DFT results

## rs-AlN with 6.25 cation% Zn and 2.08 cation% Mo, σ = 0, single SQS configuration, Al$_{44}$Zn$_3$MoN$_{48}$
HSE06 on r2SCAN+rVV10 geometries results
remark: this method missed its lab check
computed bandgap energy (counting any defect levels): 1.67 eV

## Pb-doped Sr$_3$Ti$_2$O$_7$ (Ruddlesden-Popper phase, 2 Sr replaced per 2 formula units), space group P$\bar{1}$, lowest-energy configuration sampled, fully relaxed at zero pressure
DFT (PBEsol) results
remark: not checked against measurements
computed bandgap energy: 1.68 eV

## monoclinic Hf$_{0.5}$Zr$_{0.5}$O$_2$ (P21/c) alloyed with Si at 6.25% of the metal sites, ε$_{xx}$ = ε$_{yy}$ = +2% referred to the polar phase's (111) plane, this phase's own lowest-energy orientation, one SQS realization, Hf$_{15}$Zr$_{15}$Si$_2$O$_{64}$
r2SCAN+rVV10 results
remark: not checked against measurements
computed bandgap energy (counting any defect levels): 4.32 eV

## Al-substituted m-phase Hf$_{0.5}$Zr$_{0.5}$O$_2$ (P21/c) with an Al cation fraction of 6.25% and a compensating O-vacancy fraction of 1.56%, ε$_{xx}$ = ε$_{yy}$ = -2% referred to the polar phase's (001) plane, this phase's own lowest-energy orientation, one SQS realization, Hf$_{15}$Zr$_{15}$Al$_2$O$_{63}$
HSE06 on r2SCAN+rVV10 geometries results
remark: not checked against measurements
computed bandgap energy (counting any defect levels): 5.35 eV

## 4-formula-unit SrTiO$_3$ perovskite supercell with 1 Cd substituted for Sr, stress-free, space group Cm
r2SCAN+rVV10 results
remark: not checked against measurements
computed bandgap energy: 2.55 eV

## t-phase ZrO$_2$ (P42/nmc) with 6.25% Mg (cation-site basis) and 3.12% compensating O vacancies (O-site basis), ε$_{xx}$ = ε$_{yy}$ = +2% referred to the polar phase's (001) plane, this phase's own lowest-energy orientation, one SQS realization, Zr$_{30}$Mg$_2$O$_{62}$
HSE06 on r2SCAN+rVV10 geometries results
remark: not checked against measurements; the tetragonal cell is distorted, and is tetragonal only on average
computed bandgap energy (counting any defect levels): 5.49 eV

## Zn-Ti co-doped wurtzite GaN with 12.5% Zn and 12.5% Ti on the cation sites, σ = 0, single SQS configuration, Ga$_{36}$Zn$_6$Ti$_6$N$_{48}$
r2SCAN+rVV10 results
remark: the same calculation in HSE06 missed its lab check
computed bandgap energy (counting any defect levels): 1.49 eV

## w-Al$_{0.75}$Sc$_{0.25}$N with 6.25% Si and 2.08% compensating vacancies on the cation sublattice, (0001) layer biaxially strained by +2%, one Al$_{32}$Sc$_{12}$Si$_3$N$_{48}$ quasirandom cell, no configurational averaging
r2SCAN+rVV10 results
remark: the same calculation in HSE06 missed its lab check
computed bandgap energy (counting any defect levels): 3.05 eV